DFT results

rhombohedral GeSi8C [R3m], under 8 GPa by MACE-MPA-0 (machine-learned potential) (remark: without LO-TO splitting) → maximum zone-center phonon frequency (no LO-TO splitting) 680 cm-1
trigonal CdSn2Se2Te [P3m1] by DFT-PBEsol (remark: without LO-TO splitting) → maximum zone-center phonon frequency (no LO-TO splitting) 148 cm-1
monoclinic Rh10SnPb [C2/m], [100] axis strained uniaxially by +1% by DFT-PBEsol (remark: without LO-TO splitting) → maximum zone-center phonon frequency (no LO-TO splitting) 230 cm-1
orthorhombic Na2PbI4 [Cmmm] by DFT-r2SCAN (remark: without LO-TO splitting) → maximum zone-center phonon frequency (no LO-TO splitting) 154 cm-1
trigonal Na2BaO2 [P-3m1] by BEEF-vdW (remark: without LO-TO splitting) → maximum zone-center phonon frequency (no LO-TO splitting) 373 cm-1
monoclinic GaGe3C3N [Pm] by DFT-r2SCAN (remark: without LO-TO splitting) → maximum zone-center phonon frequency (no LO-TO splitting) 784 cm-1
tetragonal BaAuZn2Sn [I4mm] by PET-MAD-S 1.6 (machine-learned potential) (remark: without LO-TO splitting) → maximum zone-center phonon frequency (no LO-TO splitting) 158 cm-1
InGaPAs [R3m], -1.5% biaxial strain in the (0001) plane by DFT-r2SCAN (remark: without LO-TO splitting) → maximum zone-center phonon frequency (no LO-TO splitting) 363 cm-1
ScTiN [P-6m2], on the lattice of ScZrN by DFT-HSE06 (remark: without LO-TO splitting) → maximum zone-center phonon frequency (no LO-TO splitting) 554 cm-1
delta-NbNi3, [010] axis strained uniaxially by -2% by DFT-r2SCAN (remark: without LO-TO splitting) → maximum zone-center phonon frequency (no LO-TO splitting) 282 cm-1
rhombohedral La2NiTe [R-3m] by DFT-r2SCAN (remark: without LO-TO splitting) → maximum zone-center phonon frequency (no LO-TO splitting) 141 cm-1
tetragonal Al2CO (aluminium monoxycarbide) [I-42d] by PET-OMAD-S (machine-learned potential) (remark: without LO-TO splitting) → maximum zone-center phonon frequency (no LO-TO splitting) 795 cm-1
trigonal YZrSnC [P-3m1] by DFT-HSE06 (remark: without LO-TO splitting) → maximum zone-center phonon frequency (no LO-TO splitting) 520 cm-1
trigonal PtCu3Ag2 [P-3m1], lattice fixed to that of NiCu3Ag2 by DFT-PBEsol (remark: without LO-TO splitting) → maximum zone-center phonon frequency (no LO-TO splitting) 263 cm-1
Ge3S5Se [Cm], +3% biaxial strain in the (001) plane by rVV10 (remark: without LO-TO splitting) → maximum zone-center phonon frequency (no LO-TO splitting) 347 cm-1
monoclinic Ge3SiO8 [C2/m] by PET-OMAD-S (machine-learned potential) (remark: without LO-TO splitting) → maximum zone-center phonon frequency (no LO-TO splitting) 834 cm-1
tetragonal MgZr2Ga [P4/mmm] by SG4 (remark: without LO-TO splitting) → maximum zone-center phonon frequency (no LO-TO splitting) 312 cm-1
Ni4NbWAl6 [C2/m], on the lattice of Ti4NbWAl6 by DFT-r2SCAN (remark: without LO-TO splitting) → maximum zone-center phonon frequency (no LO-TO splitting) 344 cm-1
cubic SbRh3 [Pm-3m], (001)-plane biaxial strain: -2.4% by DFT-r2SCAN (remark: without LO-TO splitting) → maximum zone-center phonon frequency (no LO-TO splitting) 251 cm-1
tetragonal Ag5AuIn2 [I4/mmm] by PET-OMAD-S (machine-learned potential) (remark: without LO-TO splitting) → maximum zone-center phonon frequency (no LO-TO splitting) 164 cm-1
MgZn3F8 [Immm] by DFT-r2SCAN (remark: without LO-TO splitting) → maximum zone-center phonon frequency (no LO-TO splitting) 522 cm-1
orthorhombic InGaAlAs3 [C2221] by PET-OMAD-S+D3(BJ) (machine-learned potential) (remark: without LO-TO splitting) → maximum zone-center phonon frequency (no LO-TO splitting) 360 cm-1
Cu3Se2 [R32] by MACE-MPA-0 (machine-learned potential) (remark: without LO-TO splitting) → maximum zone-center phonon frequency (no LO-TO splitting) 185 cm-1
monoclinic Ag2ZnSiO4 [Pc], [001] axis strained uniaxially by +0.5% by PET-MAD-S 1.6 (machine-learned potential) (remark: without LO-TO splitting) → maximum zone-center phonon frequency (no LO-TO splitting) 906 cm-1
tetragonal Nb2Pt [I4/mcm], under 12 GPa by DFT-r2SCAN (remark: without LO-TO splitting) → maximum zone-center phonon frequency (no LO-TO splitting) 288 cm-1
tetragonal ZrGaAl2 [I4/mmm], under 10 GPa by DFT (LDA) (remark: without LO-TO splitting) → maximum zone-center phonon frequency (no LO-TO splitting) 341 cm-1
VPd2Al [Fm-3m], on the lattice of VNi2Al by DFT-HSE06 (remark: without LO-TO splitting) → maximum zone-center phonon frequency (no LO-TO splitting) 380 cm-1
orthorhombic Sr2Mg2PdPtSi4 [C222] by DFT-PBEsol (remark: without LO-TO splitting) → maximum zone-center phonon frequency (no LO-TO splitting) 404 cm-1
hexagonal ZnO (zinc monoxide) [P63mc], (11-20)-plane biaxial strain: +1% by DFT-PBEsol (remark: without LO-TO splitting) → maximum zone-center phonon frequency (no LO-TO splitting) 537 cm-1
orthorhombic CdPtSn2O6 [Cmmm], under 1.5 GPa by DFT-PBEsol (remark: without LO-TO splitting) → maximum zone-center phonon frequency (no LO-TO splitting) 713 cm-1
hexagonal LaFBr2 [P63/mmc], [11-20] axis strained uniaxially by +0.75% by PBEsol+D3(BJ) (remark: doubtful: it relaxed to a cell whose proportions differ from the given one's by over 8%; without LO-TO splitting) → maximum zone-center phonon frequency (no LO-TO splitting) 339 cm-1
tetragonal Cs2Na2OAt2 [I4/mmm] by DFT-PBEsol (remark: without LO-TO splitting) → maximum zone-center phonon frequency (no LO-TO splitting) 290 cm-1